Computed values

H-terminated Ge(100)-(2×1), one H per dimer atom, after substituting Cl for 3.1 H per nm², removal of one surface atom as GeCl(g), 1.28 nm² cell by rev-vdW-DF2//r²SCAN+rVV10 (remark: not checked against measurements; an upper bound) → minimum removal energy over the sites sampled, any ligands coming from the surface 4.34 eV